DFT-LDA predicts that Cd2ZnS2Se in P3m1 (+2.25% biaxial strain in the (0001) plane) has a CBM effective mass of 0.09 m_0.

GGA-PBE gives Ca2SO in P4/mmm a CBM effective mass of 0.43 m_0.

GGA-PBE gives Cs2TlBiBr6 in Fm-3m (-2.4% biaxial strain in the (001) plane, other dimensions held) a CBM effective mass of 0.24 m_0.

r²SCAN gives Ga2BN3 in R3 a CBM effective mass of 0.32 m_0.